{"formula": "amorphous Ge–Sb–Se (24 at.% Ge, 37 at.% Sb and 39 at.% Se)", "xc": "r²SCAN+rVV10", "remark": "a learned potential made the glass", "density [g/cm^3]": 5.28}
{"formula": "amorphous Hf51Ta49 oxide", "xc": "r²SCAN+rVV10", "remark": "a learned potential made the glass", "density [g/cm^3]": 8.657, "Young's modulus [GPa]": 120.718, "average cation coordination number": 6.245, "mean nearest-neighbour bond distance [Å]": 2.054, "energy of formation [eV/atom]": -3.364}